Calculated properties

Compound  Symmetry  Case  Method  Remark  Result
C16 Zr2Ni  -  -  LDA  -  D(E) averaged from about 0.2 eV below to about 0.2 eV above EF 0.994 states/eV per atom
Hf4ZnGeC2  P-6m2  same cell size and shape as Hf4AuGeC2  PBEsol  doubtful: the average over energy may be far from the value at the Fermi level itself, and can even change the other way  D(E) averaged from about 0.2 eV below to about 0.2 eV above EF 0.466 states/eV per atom
Sn2CGe  P63mc  (10-10)-plane biaxial strain: -2.4%  PBEsol  -  D(E) averaged from about 0.2 eV below to about 0.2 eV above EF 0.203 states/eV per atom; ΔE vs. the undeformed cell 11.90 meV atom⁻¹; mean biaxial stress (tension positive) -3.686 GPa
Ni3N  P6322  +1.2% biaxial strain in the (10-10) plane  BLYP  -  D(E) averaged from about 0.2 eV below to about 0.2 eV above EF 0.602 states/eV per atom
Zr4NiPd  P4/mmm  -  PBEsol  -  D(E) averaged from about 0.2 eV below to about 0.2 eV above EF 0.812 states/eV per atom; Hill-averaged shear modulus GH 47.11 GPa; aggregate Young's modulus Y (VRH) 126.4 GPa; elastic modulus C11 207.8 GPa; elastic modulus C12 87.76 GPa; elastic modulus C13 111.9 GPa
V5Pt  Cmmm  -  v2-sregTM  -  D(E) averaged from about 0.2 eV below to about 0.2 eV above EF 0.848 states/eV per atom
TiPdNiAu  I-4m2  -  HSE06  -  D(E) averaged from about 0.2 eV below to about 0.2 eV above EF 0.295 states/eV per atom; mean Fermi velocity ⟨vF⟩ 6.021 10⁵ m/s
ScPtGa  P63/mmc  same cell size and shape as TiPtGa  r²SCAN  -  D(E) averaged from about 0.2 eV below to about 0.2 eV above EF 0.378 states/eV per atom
Ga4AlN2Sb3  R3m  -  rMGGAC  -  D(E) averaged from about 0.2 eV below to about 0.2 eV above EF 0.172 states/eV per atom
TiWCu  P4/nmm  (110)-plane biaxial strain: +1.2%  LDA  -  D(E) averaged from about 0.2 eV below to about 0.2 eV above EF 0.545 states/eV per atom
Ag3Te  Pm-3m  -  LDA  -  D(E) averaged from about 0.2 eV below to about 0.2 eV above EF 0.233 states/eV per atom; mean Fermi velocity ⟨vF⟩ 10.42 10⁵ m/s
Na2HgBi  Cmcm  -  BEEF-vdW  doubtful: it relaxed to a cell whose proportions differ from the given one's by over 8%  D(E) averaged from about 0.2 eV below to about 0.2 eV above EF 0.354 states/eV per atom
Fe2PtPd  P4/mmm  -  HSE06  -  D(E) averaged from about 0.2 eV below to about 0.2 eV above EF 0.393 states/eV per atom; spin polarization around the Fermi energy -58.99 %; Hill-averaged shear modulus GH 72.52 GPa; aggregate Young's modulus Y (VRH) 189.8 GPa; elastic modulus C11 221.2 GPa; elastic modulus C12 136.1 GPa
Fe2AlSi  P4/mmm  (100)-plane biaxial strain: -3.6%  MS-B86bl  -  D(E) averaged from about 0.2 eV below to about 0.2 eV above EF 0.707 states/eV per atom; mean Fermi velocity ⟨vF⟩ 3.046 10⁵ m/s; ΔE vs. the undeformed cell 38.45 meV atom⁻¹; mean biaxial stress (tension positive) -16.80 GPa
NiAs-type PtSn  P63/mmc  -  OFR2  -  D(E) averaged from about 0.2 eV below to about 0.2 eV above EF 0.365 states/eV per atom; mean Fermi velocity ⟨vF⟩ 9.700 10⁵ m/s
VMoN  Imma  -  GAM  -  D(E) averaged from about 0.2 eV below to about 0.2 eV above EF 0.533 states/eV per atom
Si2CGe  Fmm2  uniaxial [001] strain of -1.6%  LDA  -  D(E) averaged from about 0.2 eV below to about 0.2 eV above EF 0.054 states/eV per atom
FrNaCuPo2  I-4m2  -  OFR2  -  D(E) averaged from about 0.2 eV below to about 0.2 eV above EF 0.625 states/eV per atom
Nb5Ta2  R-3m  -  LDA  -  D(E) averaged from about 0.2 eV below to about 0.2 eV above EF 1.494 states/eV per atom
Nb3Te2  I4/mmm  (001)-plane biaxial strain: -2%  rVV10  -  D(E) averaged from about 0.2 eV below to about 0.2 eV above EF 0.495 states/eV per atom; ΔE vs. the undeformed cell 14.40 meV atom⁻¹; mean biaxial stress (tension positive) -5.089 GPa
ZrRuNiZn  F-43m  -  WC  -  D(E) averaged from about 0.2 eV below to about 0.2 eV above EF 0.322 states/eV per atom; mean Fermi velocity ⟨vF⟩ 3.593 10⁵ m/s
MgAuZn2  I4/mmm  -  LDA  -  D(E) averaged from about 0.2 eV below to about 0.2 eV above EF 0.184 states/eV per atom; mean Fermi velocity ⟨vF⟩ 11.27 10⁵ m/s
Mg3Sc  P63/mmc  -  vdW-DF-cx  -  D(E) averaged from about 0.2 eV below to about 0.2 eV above EF 0.957 states/eV per atom
eta-AuSn4  Ccce  +1.6% equibiaxial strain in (001), other strain components zero  LDA  -  D(E) averaged from about 0.2 eV below to about 0.2 eV above EF 0.485 states/eV per atom